Within DFT-r2SCAN, a substitutional Zr impurity at the I site in KIO2F2 (Pca2_1) (substitution level 1/4) is found to have a lattice constant a of 7.781 Å, a lattice constant b of 6.297 Å, a lattice constant c of 7.830 Å, a mean distance from the doped site to its 4 nearest neighbours of 2.039 Å and a change in volume per atom of -8.652 %.